DFT results

Pt3AlO2 in R-3m, (0001) surface by r2SCAN → surface formation energy 1.30 J/m^2
Ti3VN4 (100) surface in No. 221 by r2SCAN → surface formation energy 1.51 J/m^2
TaMnCo2 (111) surface in No. 225 by r2SCAN → surface formation energy 3.00 J/m^2
TiNiSi-type MnCoSi (210) surface by r2SCAN → surface formation energy 2.12 J/m^2
Tl2RaGeTe4 in P21/c, (100) surface by r2SCAN → surface formation energy 0.13 J/m^2
PrTh3 (111) surface in No. 221 by r2SCAN → surface formation energy 1.00 J/m^2
Heusler Co2FeSi (331) surface by r2SCAN → surface formation energy 2.60 J/m^2
mercuric telluride (HgTe) in No. 136, (110) surface plane by r2SCAN+rVV10 → surface formation energy 0.20 J/m^2
germanium(IV) nitride (Ge3N4) in No. 159, (10-10) surface plane by r2SCAN → surface formation energy 2.32 J/m^2
BaLaV2O6 (102) surface in No. 123 by r2SCAN → surface formation energy 1.33 J/m^2
Pt5Cd4In8 (010) surface in No. 38 by r2SCAN → surface formation energy 0.67 J/m^2
Mn3AlC in Pm-3m, (100) surface by r2SCAN → surface formation energy 1.67 J/m^2